At the HSE06 level, a (010) slab of Sr₅Si₄ (space group C2/m) (4.8 Å slab) shows a work function of 2.37 eV.
According to PBEsol+SOC, a Ce-on-Ba substitution (Ce_Ba) in SrSi2-type BaSi₂ (1/8 substitution) (remark: doubtful: the moment doesn't fit the electron count, so bands are partly filled on this k-mesh) has a net spin moment of the cell of 0.784 μB, a largest spin moment on one atom of 0.796 μB and a largest orbital moment on one atom, in size of 0.736 μB.
According to HSE06, BiSb₇O₁₂ (space group P1) (remark: doubtful: it includes the strain energy of another functional's geometry) has an energy of mixing from Bi2O3 and Sb2O3 in the P21/c structure of 7.497 meV/atom.
At the HSE06 level, TaVAl₆ (space group P4/mmm) shows a density of states within about 0.4 eV of the Fermi level of 0.121 states/eV per atom.
At the PBEsol level, the (11-20) surface of InSn2Te3 (space group P-3m1) (8.8 Å film) shows a work function of 4.42 eV.
According to PET-OMat-S (machine-learned potential), Cu substituting for Rh (site 2 of 2) in VRh6Al (space group P4/mmm) (1 in 24) has a substitution energy of 0.36 eV.
According to N12, a (110) slab of MgZn₂Te₃ (space group Cmc2₁) (12.8 Å slab) (remark: doubtful: it includes the strain energy of another functional's geometry) has a surface energy of 0.19 J/m2.
According to PET-OMat-S (machine-learned potential), a (100) slab of V₃Ga₂ (space group P4/mbm) (13.0 Å slab) has a surface energy of 2.27 J/m2.
According to PBEsol, the (110) surface of Sc2HfIr3 (space group P4/mmm) (4.4 Å film) has a surface energy of 1.88 J/m2.
According to PBEsol, a (110) slab of CuAu₅Sn₄ (space group I4) (17.8 Å slab) has a density of states within about 0.2 eV of the Fermi level of 0.410 states/eV per atom.
According to HSE06, the (001) surface of Fe4Pt2Pd3 (space group C2/m) (15.3 Å film) has a work function of 4.06 eV.
According to HSE06, Zn substituting for Au (next to 5 Au, 4 Sc and 1 V) in ScVAu4 (space group P4/mmm) (1 in 16) (remark: doubtful: the cells may be in different spin or electronic states, so their differences needn't come from the stated change) has a substitution energy of 0.50 eV.
At the PBEsol level, the (001) surface of Ag2Cu3Al (space group P2/m) (13.1 Å film) shows a work function of 4.83 eV.
According to LDA, Y₂Ag₂Mg₃ (space group C2/m) (remark: doubtful: it includes the strain energy of another functional's geometry) has a formation energy of -0.25 eV/atom.
According to rVV10, a Ta-on-W substitution (Ta_W) (site 2 of 2) in W₂TiMoSe₈ (space group Cm) (1/4 substitution) has a substitution energy of -0.76 eV.
According to r²SCAN-L, W₃Mo₂S₅Se₅ (space group Cm) has a calculated smallest direct gap of 1.502 eV.